Simulation summary

With HSE06, we obtain for N substituting for O near the a-Al₂O₃/a-InGa₃Zn₂O₈ interface (d_int = 0.2 Å (in a-InGa₃Zn₂O₈, from interface #1)) (remark: one site in one model; a nearby site is lower; a lower state of another sort isn't counted; includes a wider rearrangement of the stack; this method missed its lab check) a transition level above valence band of amorphous InGa3Zn2O8 (+3/+2) of 1.76 eV.
With transition-state theory on HSE06-D3(BJ)//r²SCAN+rVV10, we obtain for the etch step (*Si)2(*SiH)SiBr + Br2(g) → (*Si)2SiBr2 + *SiHBr (Br2 breaking the Si-Si dimer bond) on H-Si(100) surface (2×1, 1 H on each dimer atom) (in-plane cell area of 1.18 nm²) (remark: r2SCAN+rVV10 missed its lab check on barriers; a lower path may exist; for an etchant aimed at that atom, though a free one may go elsewhere) a log10 of the rate of crossing the barrier in s⁻¹ (from the gas at 1 Torr, per free site, 25 °C) of -1.1, a log10 of the rate of crossing the barrier in s⁻¹ (from the gas at 1 Torr, per free site, 250 °C) of 0.3, a log10 of the rate of crossing the barrier in s⁻¹ (from the gas at 1 Torr, per free site, 600 °C) of 1.2, a log10 of the rate constant of crossing the barrier in s⁻¹ (from the adsorbed state, 25 °C) of 2.5, a log10 of the rate constant of crossing the barrier in s⁻¹ (from the adsorbed state, 250 °C) of 6.7 and a log10 of the rate constant of crossing the barrier in s⁻¹ (from the adsorbed state, 600 °C) of 9.0.
With PBEsol on HSE06 geometries, we obtain for an Al-on-Hf substitution paired with H in an interstitial position in HfZrO₄ [No. 7] (polar orthorhombic phase, Hf and Zr in alternate (001) planes, charge +1, spin 1/2, about C1 symmetry, nucleus: O with 2 Hf at 2.06 to 2.13 Å and 1 Zr at 2.19 Å, 2.59 Å from the atom with the most spin) (remark: a lower, rearranged state exists) an isotropic ¹⁷O hyperfine coupling a of -9.25 MHz, an axial ¹⁷O hyperfine coupling b (A∥ = a + 2b) of -22.3 MHz, a quadrupole coupling eQVzz/h of ¹⁷O of 1.08 MHz and a net spin on the atom (in its Voronoi cell) of 0.143 electrons.
Calculations on a Sc-on-Si substitution paired with O in an interstitial position in 4H-SiC [No. 186] (4H polytype, charge -1, Cs symmetry, atom: the defect's O, with 1 C, 1 Si and 1 Sc as neighbours) with r²SCAN yield an on-site force constant (stiffest axis, with all other atoms held) of 61.2 eV/Å², an on-site force constant (middle axis, with all other atoms held) of 18.5 eV/Å² and an on-site force constant (softest axis, with all other atoms held) of 3.00 eV/Å².
With r²SCAN on HSE06 geometries, we obtain for Ga on Ge's site next to Ga on Ge's site in rutile GeO2 [P42/mnm] (charge 0, spin 1, about Cs symmetry, nucleus: Ge with 6 O at 1.82 to 1.93 Å, 1.93 Å from the atom with the most spin) a quadrupole coupling eQVzz/h of ⁷³Ge of 17.4 MHz and a net spin on the atom (in its Voronoi cell) of -0.009 electrons.
With PBEsol, we obtain for a single Sn adatom at a B step (with a triangular microfacet) of Ag(111) (remark: the adatom is metastable, as it's lower once it enters or rearranges the surface) an energy at the step's foot relative to the terrace of -0.729 eV.
With r²SCAN+rVV10 on rev-vdW-DF2 geometries, we obtain for an ordered monolayer of the phosphonic acid C18H39O3P (R-PO(OH)2 → RPO3* + H2, R = octadecyl) on clean aluminum (111) surface (grafting density 4.84 molecules/nm², 1 per simulation cell) (remark: not checked against measurements; a thicker slab binds a little more weakly; the molecules pull a cation off the surface, and may etch it) a reaction energy per molecule (from the uncoated surface and the gas, negative if favourable) of -5.41 eV.
Calculations on a Cl atom (in Cl4Si2; bonded to Si, and to Cu of the surface) of reacted Si2Cl6 (split into Cl4Si2 (on Cu and O) and 2 × Cl (on Cu)) on clean Cu₂O(111) (0.81 nm⁻² coverage) with r²SCAN on r²SCAN+rVV10 geometries (remark: another termination may be more stable; the surface is metastable, as it has a lower form; other products may be lower) yield a Bader charge of Cl (ground state) of -0.68 e, a Bader charge of Cl (with the core hole, counting its charge) of -0.05 e and an adsorbate's gain of Bader electrons with the core hole (which overstates the charge transfer) of 0.27.
Calculations on the reaction Ge-Se + HF → Ge-F + H-Se of one molecule with one Ge-Se bond in amorphous GeSe2 (at one 2.38 Å bond picked as typical, with the attacked Ge bonded to 4 Se, and the leaving Se to 2 Ge at an angle of 80° to the bond) with rev-vdW-DF2 on r²SCAN+rVV10 geometries (remark: not checked against measurements; a learned potential made the glass) yield an energy of the molecule beside the bond before it reacts (relative to the free gas and the empty glass) of -0.33 eV.
With HSE06, we obtain for an Al vacancy near the heterointerface of Al₀.₂₅Ga₀.₇₅N grown pseudomorphically on GaN(0001) (6.1 Å into the Al₀.₂₅Ga₀.₇₅N from interface 2, the N-face (0001̄) of GaN against Al₀.₂₅Ga₀.₇₅N, site bonded to 4 N) (remark: one site in one model; a metastable level; a broken-symmetry spin state; this method missed its lab check) a transition level above valence band of GaN (+1/0) of 0.64 eV, a transition level below conduction band of GaN (+1/0) of 2.57 eV, a transition level above valence band of Al0.25Ga0.75N (+1/0) of 0.91 eV and a transition level below conduction band of Al0.25Ga0.75N (+1/0) of 2.81 eV.
Calculations on a vanadium-on-La substitution in hexagonal La₂O₃ [No. 164] (charge +1, spin 1/2, about Cs symmetry, nucleus: La with 7 O at 2.37 to 2.72 Å, 3.97 Å from the atom with the most spin, mean of 2 alike) with DD-PBE0 on HSE06 geometries yield a net spin on the atom (in its Voronoi cell) of 0.001 electrons.
Calculations on CH2 adsorbed on Mo(110) precovered with 10.7 O per nm² (1.12 nm² cell) with rev-vdW-DF2 (remark: the layer has a lower arrangement that the search missed) yield a net Bader charge on the adsorbate of -0.66 e, a work function change on adsorption of -0.09 eV and a highest harmonic wavenumber of the adsorbate of 2907 cm-1.
With LAK on r²SCAN geometries, we obtain for an O atom (bonded to 1 In and 3 Ga; 3.22 Å from the defect) at interstitial H (charge -1; as H on metal; nearest metals Ga at 1.6 Å, Ga at 2.0 Å, Ga at 2.9 Å, Ga at 3.0 Å and In at 3.1 Å) in amorphous In-Ga-O with In:Ga = 1:2 (remark: such values missed their lab check; a learned potential made the glass; usually not the lowest form at this charge; the sign means little, as η is near 1) a quadrupole coupling C_Q of ¹⁷O of 3.02 MHz.
Calculations on Bi diffusion along the coincident-site Cu(111)/TaN(0001) heterointerface (N-terminated, WC-type TaN) (commensurate 4:3 interface supercell, rotated 30°, TaN strained -0.6%/-0.6%) with RPBE (remark: the same calculation in r2SCAN missed its lab check; an idealized interface) yield a segregation energy from its most stable site in bulk Cu (negative if bound) of -0.30 eV.
Calculations on Ti adatom on free-standing monolayer TiS₃ with r²SCAN+rVV10 (remark: depends on the cell's size; the same atoms are lower as another defect; not checked against measurements) yield a binding energy of the free neutral atom to the sheet (positive if bound) of 5.63 eV.
With DD-PBE0 on HSE06 geometries, we obtain for an Y-on-Hf substitution paired with H in an interstitial position in monoclinic HfO₂ [No. 14] (charge -1, spin 1/2, about C1 symmetry, nucleus: Hf with 7 O at 2.12 to 2.24 Å and 1 H at 2.33 Å, with the most spin) (remark: this charge is never the stable one) a net spin on the atom (in its Voronoi cell) of 0.302 electrons.
With r²SCAN, we obtain for a Ga atom (bonded to 4 O and 1 H; to 4 O without the defect; 1.72 Å from the defect) at interstitial H (charge -1; as H on metal; nearest metals Ga at 1.6 Å, Ga at 1.7 Å, Ga at 2.7 Å, Ga at 3.1 Å and Ga at 3.1 Å) in amorphous In-Ga-O with In:Ga = 1:5 (remark: not checked against measurements; a learned potential made the glass; usually not the lowest form at this charge; without the cell's charged background, about 0.2 eV higher per unit of positive charge; with the core hole its sign may differ) an initial-state Ga 1s binding-energy shift (relative to its element's mean in the defect-free film) of -0.20 eV and an initial-state Ga 1s binding-energy shift (relative to the same atom without the defect) of -0.35 eV.
With DD-PBE0 on HSE06 geometries, we obtain for a C-on-Al substitution paired with a Zr-on-Al substitution in alpha-Al₂O₃ (charge -1, spin 1/2, about C1 symmetry, nucleus: Zr with 7 O at 1.91 to 2.82 Å and 1 C at 2.24 Å, part of the defect, 2.24 Å from the atom with the most spin) (remark: this charge is never the stable one; the isotropic part lacks core polarization) an axial ⁹¹Zr hyperfine coupling b (A∥ = a + 2b) of -7.79 MHz.
With rev-vdW-DF2, we obtain for the reaction cyclo[C(CHC)CH(O)CHCHCH]* → cyclo[C(CHC)CH(O)CHCCH]* + H* on Rh(100) (remark: this method missed its lab check) an activation barrier from the adsorbed reactant of 0.97 eV.
With PBEsol, we obtain for wurtzite Al₀.₇₅Sc₀.₂₅N with Ca on 4.17% of the cation sites and O on 4.17% of the anion sites (cell relaxed to zero stress, single Al₃₄Sc₁₂Ca₂N₄₆O₂ SQS, all units switched together via the layered hexagonal phase) (remark: the same calculation in r2SCAN+rVV10 missed its lab check; real films switch at far lower fields) an intrinsic coercive field from the path's steepest slope (forward) of 12.4 MV/cm and an intrinsic coercive field from the path's steepest slope (backward) of 12.1 MV/cm.
Calculations on an Al-on-Si substitution paired with a vacant O site in zircon (ZrSiO₄) (charge +2, spin 1/2, about C1 symmetry, nucleus: Zr with 8 O at 2.10 to 2.28 Å, 2.24 Å from the atom with the most spin) with PBEsol on HSE06 geometries (remark: the isotropic part is numerically unsure by about 3 MHz; the isotropic part lacks core polarization) yield an isotropic ⁹¹Zr hyperfine coupling a of 9.57 MHz.
With optB86b-vdW on r²SCAN geometries, we obtain for Sb on Si's site in ZrSi2 [Cmcm] (the lowest of the inequivalent sites) (remark: not checked against measurements) a solution energy (against bulk Sb and bulk Si) of 0.87 eV.
With r²SCAN+rVV10, we obtain for a wurtzite ZnO(0001) film sandwiched between Ti-terminated TiC(111) electrodes under short-circuit conditions (8 cation planes thick, rock-salt TiC strained to fit the film, single domain, planes counted from the interface that the polarization points away from) (remark: not checked against measurements; the electrode is strained by up to 5.7%; an interface reacted) a density of states at the Fermi level in cation plane 1 of 0.011 per eV per cation, a density of states at the Fermi level in cation plane 2 of 0.0077 per eV per cation, a density of states at the Fermi level in cation plane 3 of 0.0034 per eV per cation, a density of states at the Fermi level in cation plane 4 of 0.0013 per eV per cation, a density of states at the Fermi level in cation plane 5 of 0.00057 per eV per cation and a density of states at the Fermi level in cation plane 6 of 0.0027 per eV per cation.
Calculations on the reaction 3 Al(C2H5)3(g) + 2 NiCp(NO)(g) → Ni2Al3(s) + 2 CH2CHCHCH2(g) + 6 C2H4(g) + 3 C2H6(g) + 2 CO(g) + 1/2 H2(g) + N2(g) with r²SCAN+rVV10//rev-vdW-DF2 (remark: this method missed its lab check, putting depositions too far uphill) yield an electronic reaction energy of -1.64 eV, a reaction free energy with each gas at 1 bar (200 °C) of -8.42 eV, a reaction free energy with each gas at 1 bar (300 °C) of -9.71 eV and a reaction free energy with each gas at 1 bar (400 °C) of -10.98 eV.